Crystal & System & Method & Remark & Δz of Cl from the topmost clean-surface atoms (positive outward) [Å] & Closest chlorine–aluminum contact distance [Å] & Closest chlorine–ruthenium contact distance [Å] & Bader charge on Cl [e] \\
\hline
transition state for Cl diffusion into Al/Ru-terminated RuAl(110) & 1.3 Cl atoms/nm², between its most stable site on the surface and that 2.15 to 4.3 Å deep & rev-vdW-DF2 & the saddle leads to a state with a displaced host atom & -1.18 & 2.27 & 2.32 & -0.88 \\